| Crystal | Symmetry | Theory | Result |
|---|---|---|---|
| Nb2VMn5B2 | P4/mbm | DFT (r2SCAN) | Nb 4d PDOS at EF (states/eV/Nb atom) 0.52; V 3d PDOS at EF (states/eV/V atom) 0.45; Mn 3d PDOS at EF (states/eV/Mn atom) 0.58; B 2p PDOS at EF (states/eV/B atom) 0.12 |
| KPbYCl6 | P-31c | r²SCAN+rVV10 | average partial charge on potassium by Bader partitioning 0.88 e; average partial charge on lead by Bader partitioning 1.35 e; average partial charge on yttrium by Bader partitioning 2.18 e; average partial charge on chlorine by Bader partitioning -0.73 e |
| Ca2Rh5Si2Zn | #127 | DFT (r2SCAN) | real part of the relative permittivity at 633 nm 0.05; absorptive part ε2 of the complex permittivity for 633 nm light 21 |
| HfPd5Sn | #123 | DFT (r2SCAN) | G-modulus 58.2 GPa; tensile modulus 155 GPa; Poisson coefficient 0.34; mass per unit volume 11.4 g cm⁻³; bulk modulus B 158 GPa; universal anisotropy 0.80 |
| PrVGe3 | P63/mmc | DFT (r2SCAN) | Vzz at the V nucleus -0.77 ×10²¹ V/m²; EFG asymmetry parameter η at the V site 0.00; V quadrupolar coupling constant CQ (absolute value) 0.971 MHz; position of the highest-frequency peak in the vanadium NQR spectrum 0.208 MHz; Vzz at the Ge nucleus 2.74 ×10²¹ V/m²; EFG asymmetry parameter η at the Ge site 0.49 |
| Ba2CaH6O16P4 | #14 | DFT (r2SCAN) | average atomic basin volume of barium from Bader analysis 24.4 Å3; average atomic basin volume of calcium from Bader analysis 12.0 Å3; average atomic basin volume of hydrogen from Bader analysis 1.3 Å3; average atomic basin volume of phosphorus from Bader analysis 2.8 Å3; average atomic basin volume of oxygen from Bader analysis 16.3 Å3 |
| PS5Sc5 | #12 | DFT (r2SCAN) | stiffness coefficient c46 -0.6 GPa |
| PPtS | #60 | r²SCAN+rVV10 | pressure coefficient of the band gap dE_g/dP -61.2 meV/GPa; calculated volume deformation potential of the band gap aV 2.94 eV; calculated dE_g^dir/d ln V 3.42 eV; bulk modulus B 48.0 GPa |
| Ir3NbTa2 | #74 | DFT (r2SCAN) | unscreened intraband plasma energy 3.89 eV; lowest principal unscreened plasma frequency 3.04 eV; lowest plasmon excitation energy 14.51 eV; solar absorptance αs (opaque) 41 %; visible light transmittance of a 10 nm film 18 %; bandwidth of hyperbolic dispersion 0.00 eV |
| CrN3U2 | #71 | DFT (r2SCAN) | bare plasma frequency ωpl 1.46 eV; r.m.s. Fermi speed 1.30 ×10⁵ m/s; figure of merit ρ0λ 33.8 ×10⁻¹⁶ Ω m²; ħω_p,min 1.40 eV; maximum plasma frequency 1.49 eV; ρ × λ (best axis) 29.9 ×10⁻¹⁶ Ω m² |
| Ag4CuSc5 | #123 | DFT (r2SCAN) | Vzz at the Cu nucleus 0.73 ×10²¹ V/m²; EFG asymmetry parameter η at the Cu site 0.00; Cu quadrupolar coupling constant CQ (absolute value) 3.86 MHz; position of the highest-frequency peak in the copper NQR spectrum 1.93 MHz |
| BaPdSi2 | Pmmn | DFT (r2SCAN) | dNN(Pd–Si) 2.48 Å; dNN(Ba–Si) 3.35 Å |
| C12H24N2O6S2V | P1 | r²SCAN+rVV10 shifted to the HSE06 gap | absorption threshold for vertical transitions at α = 1 μm⁻¹ 4.97 eV; calculated onset–gap separation (E_onset − E_gap) 0.82 eV; absorption threshold for vertical transitions at α = 10 μm⁻¹ 5.82 eV; optical absorption coefficient for vertical transitions at a wavelength of 589 nm 0.00 per μm; ideal solar cell efficiency for a 0.5 μm thick absorber with direct absorption only 0.0 % |
| BaGe3 | #194 | DFT (r2SCAN) | Ge–Ge nearest-neighbor distance 2.58 Å; dNN(Ba–Ge) 3.46 Å |
| Y4Ir7Ga6 | Im-3m | DFT (r2SCAN) | absorption cross section per unit volume of a small sphere in water from 400 to 700 nm 11 μm²/μm³; absorption cross section per unit volume of a small sphere in water from 700 to 1350 nm 7.1 μm²/μm³ |
| CoMgZn2 | #139 | DFT (r2SCAN) | 450 nm reflectance 60 %; 550 nm reflectance 57 %; 633 nm reflectance 55 %; 650 nm reflectance 54 % |
| CsAg2MoCl8 | P-1 | r²SCAN+U+rVV10 | Ag local moment -0.19 Bohr magnetons; Mo local moment 1.42 Bohr magnetons |
| Cl14CsPa | #1 | r²SCAN+rVV10 | Cl 3p-band center vs. VBM (occupied states) -2.15 eV |
| Sr5Mg4In4 | I4/m | DFT (r2SCAN) | G-modulus 9.6 GPa; tensile modulus 26.1 GPa; Poisson coefficient 0.35; mass per unit volume 3.94 g cm⁻³; bulk modulus B 29.4 GPa; universal anisotropy 21 |
| beryllium fluoride (BeF2) | #180 | r²SCAN + spin-orbit coupling | spin-orbit-induced spin splitting in the valence band 0.00 meV; conduction band spin-splitting energy 0.00 meV |
| B19 MoRh | #51 | DFT (r2SCAN) | bare plasma frequency ωpl 6.96 eV; r.m.s. Fermi speed 6.06 ×10⁵ m/s; figure of merit ρ0λ 6.41 ×10⁻¹⁶ Ω m²; ħω_p,min 6.55 eV; maximum plasma frequency 7.68 eV; ρ × λ (best axis) 5.24 ×10⁻¹⁶ Ω m² |
| Cd2Ga2Gd3MgPd | #38 | DFT (r2SCAN) | total magnetic moment per atom 2.49 μB per atom |
| CaLaSn | #129 | DFT (r2SCAN) | bare plasma frequency ωpl 1.72 eV; r.m.s. Fermi speed 3.15 ×10⁵ m/s; figure of merit ρ0λ 57.2 ×10⁻¹⁶ Ω m²; ħω_p,min 1.60 eV; maximum plasma frequency 1.92 eV; ρ × λ (best axis) 42.4 ×10⁻¹⁶ Ω m² |
| CuNiMnTe3 | P21/m | r²SCAN+rVV10 | per-atom electron population of the occupied Te(5s) states 1.9; occupied Te 5s band centre relative to EF -11.53 eV; per-atom electron population of the occupied Te(5p) states 4.5; occupied Te 5p band centre relative to EF -3.18 eV |